According to HSE06 on r²SCAN geometries, an H atom (neighbours Zn at 1.72 Å (which has 4 O), In at 1.94 Å (5 O); nearest O at 2.50 and 2.52 Å) at an O vacancy holding one H (charge +1; as H on metal; the missing O was bonded to 3 In and 1 Zn; nearest metals Zn at 2.1 Å, In at 2.1 Å, In at 2.6 Å, In at 2.8 Å and Ga at 3.0 Å) in InGaZnO4 in the amorphous phase (remark: such values missed their lab check, which had only other elements; a learned potential made the glass; the structure isn't a minimum in HSE06; the sign means little, as η is near 1) has a ²H quadrupole coupling constant C_Q of 0.038 MHz and a quadrupolar asymmetry of 0.93. At the HSE06 + transition-state theory with r²SCAN prefactors level, an O vacancy in amorphous Ga-Zn oxide (Ga:Zn = 2:1) (168-atom sample no. 4) (remark: a learned potential made the glass; not checked against measurements) shows a diffusion activation energy of the defect (charge state +2, 100–400 °C) of 1.38 eV and a log10 of the diffusion prefactor in cm²/s (charge +2, 100 to 400 °C) of -1.8. At the transition-state theory on optB88-vdW//r²SCAN+rVV10 level, the reaction Ru(chd)(CO)3 → C9H7O3Ru* + H* (by C-H scission, on the surface's metal atoms; Ru(chd)(CO)3 = tricarbonyl(1,3-cyclohexadiene)ruthenium) at a full inhibitor layer of butanethiol (bound by BuSH → C4H9S* + ½ H2; 5.6 per nm²) on clean TiN (100) facet (surface cell area 1.78 nm², p = 10 Pa) (remark: not checked against measurements; from a constrained structure, not a true saddle; the inhibitors move aside, over an unknown barrier; the reference layer relaxed to a lower form; with estimated vibrations) shows a log10 of the reaction probability at 250 °C of -53.6. According to G0W0@r²SCAN + r²SCAN relaxation energies, interstitial W in anatase TiO2 in I41/amd (remark: a lower state may be missing; spin-orbit coupling matters here, and is left out; less sure for a partly filled d or f shell; an unsure finite-size correction; a charge may not be stable; the host's gap is unsure; not converged with the cell's size; not checked against measurements) has a transition level ε(5+/6+) measured from the VBM of 2.51 eV and a transition level ε(4+/5+) measured from the VBM of 2.39 eV. At the r²SCAN + SOC + Boltzmann transport level, trigonal In3Ni2 in P-3m1, #164 (remark: the same calculation in r2SCAN missed its lab check) shows a phonon-limited electrical resistivity along a at 295 K of 6.48 uOhm cm, an electrical resistivity due to phonon scattering at 295 K, current along c of 9.65 uOhm cm and a directionally averaged electron-phonon resistivity at 295 K of 7.27 uOhm cm. According to HSE06-D3//r²SCAN+rVV10, Mo(NtBu)2(NMe2)2 adsorbed on amorphous SiO2 with 2.1 OSiMe3 and 2.1 OH per nm² (coverage 0.69 per nm², intact) (remark: not checked against measurements; one small patch, and a learned potential made the glass; the surface is metastable, as it has a lower form) has an Ead (negative values indicate attraction to the surface) of -1.03 eV. At the ωB97M-V//PBE0-D3(BJ) level, the gas-phase reaction BiPh3 → BiPh2 + Ph (remark: not checked against measurements) shows a DH_298 (bond dissociation enthalpy) of 256.4 kJ mol⁻¹, a reaction Gibbs free energy at 298 K and 1 bar of 198 kJ mol⁻¹, a reaction Gibbs free energy at 500 K and 1 bar of 155 kJ mol⁻¹ and a reaction Gibbs free energy at 700 K and 1 bar of 113 kJ mol⁻¹. At the DD-RSH-CAM level, B incorporated on the P sublattice (BP) in B3 AlP shows an emission FWHM at room temperature for hole capture in charge state -2 of 0.36 eV. According to r²SCAN+rVV10, one NH3 molecule in a-SiO2 (1 OH per 6 Si, Si36O75H6 supercell) (lowest-energy interstitial site of one cell, centre 2.25 Å from the nearest pristine host atom, shortest contact with the host N···H 1.60 Å) (remark: not checked against measurements; the glass is a bond-switching model) has a solution energy (relative to the free gas, negative if bound) of -0.84 eV and a change in zero-point energy on dissolution of 0.10 eV. According to r²SCAN+rVV10//rev-vdW-DF2, the elementary step AlH2I* → AlH2* + I* on the Al-terminated (110) surface of γ-TiAl (remark: the same calculation in rev-vdW-DF2 missed its lab check; the slab's lower magnetic state isn't used) has a transition-state energy referenced to the vapor-phase reactant of -2.05 eV. At the r²SCAN+rVV10//rev-vdW-DF2 level, Al(CH3)2I* on Mo(111) (remark: the same calculation in rev-vdW-DF2 missed its lab check on binding energies; some starts fell apart, so it may be short-lived) shows a ΔG_ads (harmonic approximation, 200 °C, 10 Pa) of -2.57 eV, a ΔG_ads (harmonic approximation, 300 °C, 10 Pa) of -2.28 eV and a ΔG_ads (harmonic approximation, 400 °C, 10 Pa) of -1.98 eV. According to B3LYP-D4/C-PCM with no outer waters, the dication [Fe(C6H4NO2)(H2O)4]²⁺ in water (octahedral, sextet, ligand bound by 1 carboxyl O and 1 ring N; ligand, in any protonation state: picolinate) has a Fe–O_carboxyl bond distance of 1.935 Å, a bond length d(Fe–N) to the ligand's ring donor atom of 2.109 Å, a d_min(Fe–OH2) of 2.065 Å and a max. iron–water bond length r(Fe–Ow) of 2.076 Å. At the DFT (r2SCAN) level, Br diffusing interstitially in zincblende SiGe (an ordered alloy, path: the lowest for long-range travel, charge -1) (remark: not checked against measurements) shows a migration barrier of 1.35 eV. At the r²SCAN+rVV10 level, wurtzite AlN with B on 8.33% of the cation sites, with the dopants filling whole columns along c (stress-free, Al44B4N48 cell) (remark: this method missed its lab check) shows a k_t² of 6.3 %. At the DFT (r2SCAN) level, an extra C atom in amorphous Ta36Si14N50 (mean over cells, without zero-point energy) (remark: not checked against measurements; for H in metallic glasses such barriers are mostly above the measured ones; a learned potential made the glass) shows an activation energy of permeation (per atom, from diamond) of 2.99 eV. At the DFT-PBEsol level, tetragonal Nb2La3N6 in I4/mmm, #139 (structure optimized with r2SCAN) shows a ⟨vF⟩ of 5.25 ×10⁵ m/s.